Calculated properties

compound, space group, expt., method, remark, heat of formation [eV per atom]
wolframite-type indium vanadate, P2/c, -, HSE06, doubtful: it includes the strain energy of another functional's geometry, -2.1
Ca2ZnGa3Al4, P-4m2, -, PBEsol, -, -0.3
Zn4STe3, Amm2, -, LDA, -, -0.5
InGaAlAs3, P3m1, -, PBEsol, -, -0.3
Ga3SbN3As, P3m1, -, HSE06, -, 0.0
CaLa2GeN, P4/mmm, -, PBEsol, -, -1.0
magnesium titanate, Cmc21, "MgTiO3 (trigonal, R-3): formation enthalpy -1572.6 kJ/mol (298 K)", SCAN+rVV10, doubtful: it includes the strain energy of another functional's geometry, -3.3
BePbN2, I-42d, -, HSE06, doubtful, 0.2